First-principles data

formula & method & remark & result \\
\hline
Al-doped HfO$_{2}$ glass (17 cation % Al) & r²SCAN+rVV10 & a learned potential made the glass & Cahill-Pohl minimum thermal conductivity at 300 K 1.0 W/(m K); Cahill-Pohl minimum thermal conductivity at high temperature 1.1 W/(m K); longitudinal speed of sound 5.25 km/s; transverse speed of sound 2.71 km/s \\
non-crystalline nickel-tungsten-silicon (68 at.% Ni, 5 at.% W and 27 at.% Si) & r2SCAN & a learned potential made the glass & density 8.437 g/cm³; mean coordination 11.867; mean bond length 2.487 Å; formation energy -0.310 eV/atom \\